DFT (r2SCAN) run on wz-AlN:Be,Si with 16.7% Be and 16.7% Si as percentages of all cation sites, stress-free, Al32Be8Si8N48 SQS supercell, one configuration (remark: the same calculation in r2SCAN+rVV10 missed its lab check) finished: optical permittivity perpendicular to c = 4.26, optical permittivity along c = 4.44
transition-state theory on r²SCAN-D4//PBE0-D3(BJ) with Lindemann falloff run on gas-phase reaction Pt(CH3)3Cp → Pt(CH3)2 + cyclo[CH(CH3)CHCHCHCH] (remark: the same calculation in ωB97M-V missed its lab check on main-group rates) finished: log10 of the rate constant in s⁻¹ (300 °C, in 100 Pa of N2) = -5.4